gaseous W(PF3)4 (name: tetrakis(trifluorophosphine)tungsten) was studied in ωB97M-V//ωB97X-D3(BJ), where its tungsten 5d content of the orbital vacated by vertical electron removal equals 73 %, its phosphorus 3p content of the orbital vacated by vertical electron removal equals 12 %, its fluorine 2p content of the orbital vacated by vertical electron removal equals 8 %, its fraction of the vertically ionized orbital outside the occupied free-atom shells equals 5 % and its rms radius of the orbital vacated by ionization without geometry relaxation equals 1.6 Å.